Calculated properties

Within DFT-PBEsol, the (010) surface of Fe2CoNi3 [Cmmm] (5.2 Å film) is found to have a density of states within about 0.2 eV of the Fermi level of 1.023 states/eV per atom and a largest spin moment on one atom of 3.015 μB.

The (110) surface of Ti6C3N2 [C2/m] (13.0 Å film) was studied in DFT-r2SCAN, where its mean distance to the nearest neighbour equals 2.023 Å, its distance between the film's outermost nuclei equals 12.04 Å and its shortest distance between two atoms equals 1.906 Å.

A (110)-oriented surface of tetragonal Mg$_2$SeTe [P4/mmm, No. 123] (film thickness 11.4 Å) was studied in HSEsol, where its electron affinity equals 3.9 eV.

Within DFT-r2SCAN, a neutral Pd vacancy (site 3 of 4) in YNb2Pd9 [I4/mmm] (24-atom cell) is found to have a mean outward shift of the defect site's first shell of neighbours of -0.048 Å and a largest shift of a host atom of 0.080 Å.

Ag substituting for Al in B2 NiAl [Pm-3m] (1 in 16) was studied in DFT-r2SCAN, where its lattice constant a equals 2.874 Å, its mean distance from the doped site to its 8 nearest neighbours equals 2.586 Å and its change in volume per atom equals 1.190 %.

V6CrOs4Ru [Imm2] was studied in PET-OMat-S (machine-learned potential), where its shear modulus (Hill average) equals 114.3 GPa, its Young's modulus (Hill average) equals 299.6 GPa, its highest zone-centre vibration of the computed cell equals 299.3 cm⁻¹, its energy of mixing from V6CrRu5 and V6CrOs5 in the Immm structure equals -4.624 meV/atom, its Poisson's ratio (Hill average) equals 0.310 and its longitudinal speed of sound in a polycrystal equals 5.770 km/s.

A (10$\bar{1}$0)-oriented surface of hexagonal YbAuIn [P$\bar{6}$2m, No. 189] (film thickness 13.5 Å) was studied in DFT-HSE06 (remark: doubtful: it includes the strain energy of another functional's geometry), where its surface energy equals 0.9 J/m².

Mg substituting for P in a sheet of AgP2VS6 (1 in 4) was studied in PET-OMat-S (machine-learned potential) (remark: not the ground state), where its substitution energy equals 0.3 eV.

A (100)-oriented surface of tetragonal MoCo$_2$Ni [I$\bar{4}$m2, No. 119] (film thickness 7.1 Å) was studied in DFT-PBEsol, where its density of states within about 0.2 eV of the Fermi level equals 1.247 states/eV per atom, its spin polarisation near the Fermi level equals -30.19 % and its largest spin moment on one atom equals 1.461 μB.

A (010)-oriented surface of orthorhombic TaW$_2$Mo [Imm2, No. 44] (film thickness 11.2 Å) was studied in DFT-r2SCAN, where its mean distance to the nearest neighbour equals 2.719 Å, its distance between the film's outermost nuclei equals 9.073 Å and its shortest distance between two atoms equals 2.686 Å.

Substitutional Se on the C site (Se$_{C}$) in monoclinic Ag$_2$CO$_3$ (silver carbonate) [P2$_1$/m, No. 11] (1 out of 6) was studied in DFT-HSE06, where its computed widest gap near the Fermi level equals 2.099 eV and its computed gap between filled and empty levels equals 2.099 eV. Experiment gives undoped Ag2CO3 (monoclinic, P21/m) a band gap of 2.5 eV.

A neutral Y monovacancy (V$_{Y}$) in hexagonal La$_3$Y$_2$Sn$_3$ [P6$_3$/mcm, No. 193] (cell size N$_{atoms}$ = 32) was studied in SCAN+rVV10, where its density of states within about 0.4 eV of the Fermi level equals 0.795 states/eV per atom.

A neutral Pt monovacancy (V$_{Pt}$) in trigonal HfPtTe$_4$ [P$\bar{3}$m1, No. 164] (cell size N$_{atoms}$ = 24) was studied in r2SCAN+rVV10, where its mean outward shift of the defect site's first shell of neighbours equals -0.094 Å and its largest shift of a host atom equals 0.627 Å.

tetragonal Ti$_5$MoN$_6$ [I4/mmm, No. 139] was studied in TM (remark: doubtful: it includes the strain energy of another functional's geometry), where its energy of mixing from MoN and TiN in the Pm-3m structure equals -12.00 meV/atom.

Within DFT-r2SCAN, a neutral Al vacancy (site 6 of 7) in GaAl7P4As4 [P1] (32-atom cell, from the pure elements) is found to have a defect formation energy of 4.7 eV.

Within DFT-PBEsol, substitutional Ta on the Zr site (Ta$_{Zr}$) (site 1 of 2) in hexagonal HfZr$_6$In [P$\bar{6}$m2, No. 187] (Ta doping level: 16.7%) is found to have a density of states within about 0.4 eV of the Fermi level of 1.035 states/eV per atom.